Simulation summary

[WC] Pd₂Tl₃ (P-3m1): DOS near E_F (about ±0.2 eV) = 0.306 states/eV per atom
[LDA] ZrAuAl₂ (P4/mmm): DOS near E_F (about ±0.2 eV) = 0.391 states/eV per atom, average electron speed at the Fermi level = 6.124 10⁵ m/s